Q: What does r²SCAN+U give for Fe3Cr7O16 in P1?
A: The crystal density is 5.05 g/cc.

Q: What does r2SCAN meta-GGA give for HfO8W3 in Pm, No. 6 (non-spin-polarized)?
A: The calculated band gap is 1.29 eV.

Task: estimate the r2SCAN meta-GGA result for Ir4Pd3PtTh4 in Pmmm, No. 47.
Answer: crystal density 15.12 g/cc, cohesive energy of the solid 6.81 eV atom⁻¹ and electronic density of states at the Fermi level N(EF) 0.364 per eV per atom

Task: estimate the r²SCAN+U result for Co2CuLi2O6 in C2/m, No. 12.
Answer: crystal density 4.94 g/cc and energy relative to the most stable decomposition products 58 meV per atom

Q: What does r²SCAN+rVV10 give for Br2NbS2 in P-1, No. 2?
A: The average volume per atom is 24.5 Å³/atom.

Task: estimate the r²SCAN+D3 result for HgTaS2 in R-3m.
Answer: formation energy per atom -0.87 eV atom⁻¹

Task: estimate the HSE06 hybrid DFT result for ordered Sr0.5Ca1.5Sn in I-42d, No. 122.
Answer: calculated direct gap Eg^dir 1.07 eV

Q: What does r2SCAN meta-GGA give for EuAgSb in P63/mmc?
A: The formation energy per atom is -0.85 eV atom⁻¹.